transition-state theory on rev-vdW-DF2//r²SCAN+rVV10 gives the reaction SiMe2(nOct)(NMe2) → C12H28NSi* + H* (by C-H scission, on the surface's metal atoms; SiMe2(nOct)(NMe2) = (dimethylamino)dimethyl(octyl)silane) on clean (100)-oriented TiN surface (1.78 nm² supercell, gas pressure 10 Pa) (remark: this method missed its lab check on sticking probabilities; crowded by its periodic images; with estimated vibrations) an Arrhenius parameter E$_{a}$ for the rate constant from the adsorbed state at 250 °C of 1.64 eV, a base-10 logarithm of the unimolecular rate constant from the adsorbed state in s⁻¹ at 250 °C of -2.9, a log10 of the back-reaction rate constant in s⁻¹ at 250 °C of 3.4 and a log10 of the reactive sticking probability at 250 °C of -10.1.
ωB97M-V//r²SCAN+rVV10 predicts that the reaction MoCp2H2 → MoH(C5H5)2* + H* (MoCp2H2 = bis(cyclopentadienyl)dihydridomolybdenum) on a-HfO$_{2}$ (6.7 OH/nm²) (surface cell area 1.19 nm²) (remark: not checked against measurements; one patch of a glass that a learned potential made) has a ΔE$_{rxn}$ (separated reactants → adsorbed products) of 0.09 eV.
transition-state theory on optB88-vdW//r²SCAN+rVV10 predicts that tetrakis(dimethylamido)hafnium adsorbed on a full inhibitor layer of (dimethylamino)trimethylsilane (bound by SiMe3(NMe2) → SiC3H9* + C2H6N*; 1.2 per nm²), less one molecule per cell, on W(110) with a (2×1) array of threefold-coordinated O adatoms at a coverage of 0.5 ML (surface cell area 1.70 nm²) (remark: not checked against measurements; with estimated vibrations) has an Arrhenius parameter E$_{a}$ of molecular desorption at 250 °C of 2.52 eV, a lg(k$_{des}$/s⁻¹), molecular desorption, T = 150 °C of -6.0, a lg(k$_{des}$/s⁻¹), molecular desorption, T = 250 °C of -0.2 and a lg(k$_{des}$/s⁻¹), molecular desorption, T = 350 °C of 3.7.
optB88-vdW//r²SCAN+rVV10 gives the reaction O-H* + Mo(MeCp)(CO)2(NO) → O-Mo(CO)2(NO)* + MeCpH (Mo(MeCp)(CO)2(NO) = dicarbonyl(methylcyclopentadienyl)(nitrosyl)molybdenum) at a full inhibitor layer of (dimethylamino)trimethylsilane (bound by SiMe3(NMe2) + H* → SiC3H9* + C2H7N; 2.8 per nm²), less one molecule per cell, on a-SiO$_{2}$ (4.1 OH/nm²) (surface cell area 1.45 nm²) (remark: not checked against measurements; one patch of a glass that a learned potential made; the slab has a lower form) an E(separated products) − E(separated reactants) of 0.75 eV.